formula; space group; case; theory; remark; result
SrZrCu10; Pmmm; -; r2SCAN+SOC; -; density of states within about 0.4 eV of the Fermi level 0.521 states/eV per atom
Pt2CuGa; P4/mmm; Au substituting for Pt, 12.5% Au; r2SCAN meta-GGA; -; density of states within about 0.4 eV of the Fermi level 0.202 states/eV per atom
YPd6Sb4; P-6m2; -; r2SCAN+SOC; -; density of states within about 0.4 eV of the Fermi level 0.426 states/eV per atom
Nb3MnS6; P6_322; substitutional Cr impurity at the Mn site (Cr_Mn), substitution level 1/4; r2SCAN+rVV10; -; "density of states within about 0.4 eV of the Fermi level 0.293 states/eV per atom; spin polarisation near the Fermi level 47.43 %; net spin moment of the cell 15.86 μB; largest spin moment on one atom 4.257 μB"
NbWRuCo5; Pmm2; neutral antisite W on the Nb sublattice (W_Nb), 32-atom host supercell; DFT (PBEsol); -; density of states within about 0.4 eV of the Fermi level 0.928 states/eV per atom
α-WP2; -; neutral C interstitial (C_i), 36-atom host supercell; BEEF-vdW; -; density of states within about 0.4 eV of the Fermi level 0.304 states/eV per atom
Mo3Al8; C2/m; substitutional W impurity at the Mo site (W_Mo) (11-fold site), substitution level 1/9; BLYP; doubtful: the average over energy may be far from the value at the Fermi level itself, and can even change the other way; density of states within about 0.4 eV of the Fermi level 0.191 states/eV per atom
CaCr2B6; Immm; -; r2SCAN meta-GGA; -; density of states within about 0.4 eV of the Fermi level 0.416 states/eV per atom
Sn6Ge9Si; Cm; neutral Sn vacancy (site 1 of 6), 32-atom cell; HSE06 hybrid DFT; -; density of states within about 0.4 eV of the Fermi level 0.163 states/eV per atom
PdAu3; Pmm2; neutral Pd vacancy, 32-atom cell; DFT (PBEsol); -; density of states within about 0.4 eV of the Fermi level 0.373 states/eV per atom
Ca3TaO6; R-3; -; r2SCAN meta-GGA; -; density of states within about 0.4 eV of the Fermi level 0.961 states/eV per atom
C15 UAl2; -; substitutional Sc impurity at the U site (Sc_U), substitution level 1/8; DFT (PBEsol); -; "density of states within about 0.4 eV of the Fermi level 1.712 states/eV per atom; spin polarisation near the Fermi level 41.38 %; net spin moment of the cell 15.84 μB; largest spin moment on one atom 1.909 μB"
LaAgIn5; P4/mmm; -; vdW-DF-cx; -; density of states within about 0.4 eV of the Fermi level 0.454 states/eV per atom
Fe7GaN2; Fm-3m; -; mBEEF; -; "density of states within about 0.4 eV of the Fermi level 0.645 states/eV per atom; spin polarisation near the Fermi level -60.85 %; largest spin moment on one atom 3.125 μB"
La3AuAl3; C2/m; -; r2SCAN meta-GGA; -; density of states within about 0.4 eV of the Fermi level 0.597 states/eV per atom
Ti3Mn2; P4/mmm; substitutional Re impurity at the Mn site (Re_Mn) (site 1 of 2), substitution level 1/16; r2SCAN meta-GGA; doubtful: the cells may be in different spin or electronic states, so their differences needn't come from the stated change; "density of states within about 0.4 eV of the Fermi level 1.009 states/eV per atom; spin polarisation near the Fermi level -48.98 %; net spin moment of the cell 12.57 μB"
Zr2S; P-3m1; -; GFN1-xTB (tight binding); -; density of states within about 0.4 eV of the Fermi level 4.108 states/eV per atom
ordered Sr0.5Ca0.5Si2; P-3m1; -; LAK; -; density of states within about 0.4 eV of the Fermi level 0.135 states/eV per atom
C15 TiCo2; Fd-3m; substitutional Cr impurity at the Co site (Cr_Co), 25% Cr-doped; MS0; -; density of states within about 0.4 eV of the Fermi level 0.975 states/eV per atom
Sc2W2C3; P-1; -; HSE12s; -; density of states within about 0.4 eV of the Fermi level 0.265 states/eV per atom
ordered PdGe0.5Si0.5; P4mm; -; vdW-DF3-opt1; -; density of states within about 0.4 eV of the Fermi level 0.277 states/eV per atom
Mo; -; substitutional Si (Si_Mo), substitution level 1/32; OFR2; -; density of states within about 0.4 eV of the Fermi level 0.623 states/eV per atom
ordered Pd2NiSi3.5Ge0.5; Cm; -; HSE06 hybrid DFT; -; density of states within about 0.4 eV of the Fermi level 0.243 states/eV per atom
Pt5PdGe2Si; Cm; -; optB86b-vdW; -; density of states within about 0.4 eV of the Fermi level 0.222 states/eV per atom